Calculated properties

PBEsol predicts that the trigonal TiMnRu2Si2 (11-20) surface [No. 164] (no spin) has a work function of 4.71 eV.